With DFT-PBEsol, we obtain for YZr2N3 (P-3m1) an incompressibility of 235 GPa. Calculations on RbAgHgSe2 (I-4m2, tetragonal) with DFT-PBEsol yield an incompressibility of 28 GPa. With DFT-PBEsol, we obtain for Sc4PtCu2Al (R-3m) an incompressibility of 103 GPa. Calculations on LaAuCu2 (R3m, rhombohedral) with MACE-MPA-0 (machine-learned potential) yield an incompressibility of 79 GPa. With DFT-PBEsol, we obtain for Sc3MnS4 (Pm-3m, cubic) an incompressibility of 103 GPa. With DFT-PBEsol, we obtain for TiAg2Al9 (P4/mmm) an incompressibility of 98 GPa. Calculations on Co7Pd3 (P-6m2) with DFT-PBEsol yield an incompressibility of 224 GPa. With DFT-PBEsol, we obtain for Ru3IrS8 (R-3, rhombohedral) an incompressibility of 195 GPa. With PET-OMat-S (machine-learned potential), we obtain for ordered NiSi0.125Ge0.875 (R3, rhombohedral) an incompressibility of 131 GPa. Calculations on BaPd2Ga (P63/mmc, hexagonal) with PET-OMat-S (machine-learned potential) yield an incompressibility of 50 GPa. Calculations on NiCu4Al2 (R3m, rhombohedral) with EAM (force field) yield an incompressibility of 79 GPa. Calculations on CsK5H4F2 (C2/m) with DFT-PBEsol yield an incompressibility of 18 GPa. Calculations on ordered Mg0.5Hg0.5PbP2 (I-4, tetragonal) with DFT-r2SCAN yield an incompressibility of 56 GPa. Calculations on ordered Cs0.5K0.5NaSe0.5Te0.5 (P4mm, tetragonal) with DFT-PBEsol yield an incompressibility of 18 GPa. Calculations on Sc4SbAs3O12 (R3m, rhombohedral) with DFT-PBEsol yield an incompressibility of 89 GPa. Calculations on ordered Ba0.5Ca0.5Zn2O3 (C2/m, monoclinic) with MACE-MPA-0 (machine-learned potential) yield an incompressibility of 117 GPa. With PET-OMat-S (machine-learned potential), we obtain for AuCrTe2 (R-3m, rhombohedral) an incompressibility of 49 GPa. With DFT-PBEsol, we obtain for Ir3CuZn4 (I4/mmm, tetragonal) an incompressibility of 208 GPa. With PET-OMat-S (machine-learned potential), we obtain for Ru4PdSi5 (P4/mmm, tetragonal) an incompressibility of 221 GPa. Calculations on MgBe2Zn2S5 (R3m, rhombohedral) with SevenNet-l3i5 (machine-learned potential) yield an incompressibility of 77 GPa. With DFT-PBEsol, we obtain for In2TeS4 (I4/m, tetragonal) an incompressibility of 20 GPa. With MACE-MPA-0+D3(BJ) (machine-learned potential), we obtain for ordered Al0.125In0.125Ga0.75Te0.5Se0.5 (P1, triclinic) an incompressibility of 29 GPa. With PET-MAD-S 1.6 (machine-learned potential), we obtain for Hf2Pd2Au (Cmcm, orthorhombic) (remark: doubtful) an incompressibility of 147 GPa. Calculations on Cs2MgBr2Cl2 (I4/mmm, tetragonal) with DFT-PBEsol yield an incompressibility of 19 GPa.